Simulation summary

Within r2SCAN+rVV10, strontium copper germanide (SrCu₂Ge₂) (I4/mmm) is found to have a density ρ of 6.58 g/cc, a decomposition energy (negative if stable) of -17 meV/atom, a crystal binding energy relative to isolated atoms of 4.08 eV per atom and an electronic DOS g(EF) of 0.30 per eV per atom.

Within r2SCAN with independent particles and HSE06's gap, YIrSeS₂ (Pnma) (gap: HSE06, wavelength: 800, thickness: 500) is found to have a variation of the optical absorption onset with polarisation of 0.10 eV, an α at λ = 800 nm of 0.00 per μm, a photovoltaic efficiency limit for an absorber thickness of 500 nm of 21.0 % and an IPA optical dielectric constant of 11.29.

Ca2(O2)F2 (P21/m) was studied in r2SCAN+rVV10, where its bulk elastic modulus equals 100 GPa.

Within r2SCAN with independent particles and HSE06's gap, where absorption reaches 1 per μm, Ba2ZrTeO6 (Fm-3m) is found to have a photon energy at which the absorption coefficient reaches 1 μm⁻¹ of 3.17 eV.

barium ruthenium boride (BaRu₂B₂) (I4/mmm) was studied in isotropic Eliashberg theory in PBEsol, where its superconducting transition temperature from isotropic Eliashberg theory equals 3.6 K.

Within r2SCAN meta-GGA, iron germanide (Fe₄Ge) (R3̄m) is found to have a formation energy of -0.06 eV per atom.

Within Boltzmann equation in r2SCAN, ThRu₄As₁₀P₂ (Pmmm) is found to have a proportion of κL due to wave-like phonon tunnelling at 300 K (Boltzmann equation, r2SCAN) of 7.72 % and a mean phonon Γ/ω (r2SCAN, 300 K) of 0.7 %.

Within AMSET without the carriers' screening of phonons (r2SCAN's bands fitted to HSE06's, with spin-orbit coupling), In₄Se₃S (P6₃mc) is found to have a relative contribution of polar optical phonons to electron scattering in the pure crystal at 300 K of 97 %, an AMSET n-type PF_best/PF_worst at 300 K and the optimal doping for the best axis of 1.2, a maximum n-type power factor along the best axis at 300 K (AMSET) of 4.2 μW/(cm K²), a σ (AMSET, ne = 10¹⁹ cm⁻³, T = 300 K) of 345 S/cm and an AMSET carrier mobility at an n-type doping level of 10¹⁹ cm⁻³ and T = 300 K of 215 cm² V⁻¹ s⁻¹.

lithium cobalt silicide (Li₃Co₄Si₈) (Pm3̄m) (spin-orbit: if heavy) was studied in r2SCAN meta-GGA, where its r2SCAN resistivity of a square wire of width 8 nm at 300 K, including any spin-orbit correction equals 34.7 μΩ cm.

Within r2SCAN+rVV10, sodium bismuth selenide (NaBiSe₂) (I4₁/amd) is found to have a density ρ of 6.25 g/cc, a decomposition energy (negative if stable) of 33 meV/atom and a crystal binding energy relative to isolated atoms of 3.10 eV per atom. In the lab, NaBiSe2 (NaCl type, disordered cations, Fm-3m) shows a density of 6.4 g/cm³ (powder, pycnometer).

titanium tungsten oxide (TiWO₅) (P2₁/c) was studied in r2SCAN+U, where its density ρ equals 6.58 g/cc and its decomposition energy (negative if stable) equals 29 meV/atom.

lanthanum iron fluoride (LaFeF₆) (R3̄) was studied in r2SCAN+U (remark: without LO-TO splitting), where its highest phonon wavenumber at q = 0 (without LO–TO splitting) equals 564 1/cm.

Within DFT (PBEsol), magnesium copper germanide (MgCuGe) (P4/nmm) is found to have a density ρ of 5.47 g/cc, a decomposition energy (negative if stable) of -11 meV/atom and an electronic DOS g(EF) of 0.29 per eV per atom.

GaCrTeO₆ (P4₂nm) (temperature: 300) was studied in Boltzmann equation in r2SCAN+U, where its mean relative phonon linewidth at 300 K (BTE, r2SCAN+U) equals 0.77 % and its coherence fraction κC/κL at 300 K (r2SCAN+U, BTE) equals 1.13 %.

hafnium aluminum carbide (Hf₅Al₆C₉) (R3̄m) was studied in r2SCAN meta-GGA, where its ρλ product equals 30.1 10⁻¹⁶ Ω m², its product of bulk resistivity and mean free path along the most favourable axis equals 20.2 10⁻¹⁶ Ω m² and its spin polarization P of the electric current (P < 0 for minority spin) equals 0.00 %.

Within r2SCAN meta-GGA, La₂Be₃SiB₄O₁₄ (P1) is found to have a density ρ of 4.63 g/cc, a decomposition energy (negative if stable) of 26 meV/atom and a crystal binding energy relative to isolated atoms of 6.73 eV per atom.

Within r2SCAN meta-GGA, iron antimonide (Fe₃Sb) (Pmmn) is found to have a bulk elastic modulus of 45 GPa.

Within r2SCAN meta-GGA, Cu₆Sn₄Si₆P₁₂S (I4̄3m) is found to have a density ρ of 4.38 g/cc, a decomposition energy (negative if stable) of 33 meV/atom and a crystal binding energy relative to isolated atoms of 3.93 eV per atom.

Sc₂Si₄O₁₁ (C2) was studied in r2SCAN meta-GGA, where its electronic dielectric constant equals 3.09, its lowest Γ-point optical vibrational wavenumber equals 86 1/cm and its highest zone-centre vibrational frequency including the LO shift equals 1217 1/cm.

Within r2SCAN+rVV10, In(TeO₃)F (Pnma) is found to have a calculated Eg^dir of 3.52 eV.

CuHfZr3Ta3O16 (P1) was studied in r2SCAN meta-GGA, where its net magnetization equals 0.00 Bohr magnetons per atom.

Within r2SCAN meta-GGA, CsSr₂LaNi₈P₈ (P4mm) is found to have a spin polarization P of the electric current (P < 0 for minority spin) of 0.00 %, a minimum plasma energy ħω_p over all directions of 0.60 eV, a ħω_p (largest principal component) of 4.95 eV, a ρλ product of 13.6 10⁻¹⁶ Ω m², a product of bulk resistivity and mean free path along the most favourable axis of 9.2 10⁻¹⁶ Ω m² and a highest ρλ among the transport axes of 431.2 10⁻¹⁶ Ω m².

NbV2O3 (P4/mmm) was studied in r2SCAN meta-GGA, where its ⟨ε2^inter⟩ (λ = 800–2500 nm) equals 25.9, its volume-normalized absorption cross-section of a small spherical particle in water, averaged over λ = 700–1350 nm equals 6.6 μm² per μm³ and its volume-normalized absorption cross-section of a small spherical particle in water, averaged over λ = 400–700 nm equals 19.6 μm² per μm³.

Within r2SCAN meta-GGA, Zn₃AlSbTe₃ (Pmn2₁) is found to have a shear modulus of elasticity of 27 GPa and a Young's modulus of 68 GPa.